Formula	Space group	Method	Result
KNaLa2V2O8(001) surface	P4/nmm, No. 129	r²SCAN	ionization potential 1.38 eV
WMo2	I4/mmm, No. 139	PBEsol	formation energy -0.01 eV per atom